monoclinic K2MnO4 (C2/m, No. 12) by r2SCAN+U => density 2.83 g/cm³; vs observed: K2MnO4 (Pnma): density = 2.8 g/cm³ (296 K)
rhombohedral AsIO6 (R-3, No. 148) by an optimally tuned hybrid (PBE-based) => tuned share of exact exchange at short range 24.1 %, spread of the Wannier function that it's tuned on 0.81 Å²
orthorhombic Zr2AuZn2Al3 (Fmm2, No. 42) by r2SCAN => volume 17 Å³/atom
orthorhombic Er3Cu4Sn4 (Immm, No. 71) by PBE => bulk modulus 84 GPa
tetragonal CeEuN2 (P4/mmm, No. 123) by r2SCAN => volume 16 Å³/atom
orthorhombic Ba2CaF6 (Immm, No. 71) by HSE06 => theoretical least direct gap 8.72 eV
tetragonal Li2BeSiO4 (I-42m, No. 121) by r2SCAN => energy of formation -2.7 eV/atom
cubic NeFe2F6 (Fm-3m, No. 225) by r2SCAN+U fit to orders => magnon bandwidth by the fit to orders 66 meV, Curie-Weiss temperature by the fit to orders -702 K, magnon speed by the fit to orders 22.2 km/s